Calculated properties

crystal; symmetry; system; functional; result
Bi2CuO4; P4/ncc; -; r2SCAN+U; enthalpy of formation -1.24 eV atom⁻¹
SrBeAsH; P3m1; temperature: 300, grain: 50; Boltzmann equation in PET-MAD, on a structure that the potential relaxed and DFT didn't; "orientationally averaged κph at T = 300 K from the BTE with MLIP force constants 16.23 W m-1 K-1; largest principal value of the lattice thermal conductivity tensor at 300 K (machine learning interatomic potential, phonon BTE) 18.66 W m-1 K-1; LTC in the most thermally resistive direction at 300 K from the phonon Boltzmann equation with MLIP force constants 11.36 W m-1 K-1; anisotropy factor κ_lat(max)/κ_lat(min) at T = 300 K from the BTE with MLIP force constants 1.64; mean phonon thermal conductivity κph at 300 K for isotopically pure material (Boltzmann transport, machine-learned force field) 16.59 W m-1 K-1; mean frequency-normalised phonon linewidth at 300 K from MLIP-based Boltzmann transport 0.38 %"
vacancy-ordered double perovskite Cs2TeCl6; Fm-3m; -; r2SCAN+rVV10; "shear modulus of elasticity 9 GPa; Young's modulus of elasticity 22 GPa"
Heusler Pd2ZrIn; -; -; r²SCAN; magnetization M 0.00 Bohr magnetons per atom
Ca2MgPd2; Immm; -; r²SCAN; "avg. imaginary dielectric constant from band-to-band transitions (800–2500 nm) 25.0; spectrally averaged (700–1350 nm) volume-normalised absorption of a small nanosphere in water 6.4 μm² per μm³; spectrally averaged (400–700 nm) volume-normalised absorption of a small nanosphere in water 34.2 μm² per μm³"
pyrite-type PbO2 (221) surface; -; -; r²SCAN; surface energy per unit area 0.85 J/m^2
TiNiPd2; P4/mmm; -; r²SCAN; enthalpy of formation -0.54 eV atom⁻¹
Cu5Te4; Pmm2; -; r²SCAN; enthalpy of formation -0.08 eV atom⁻¹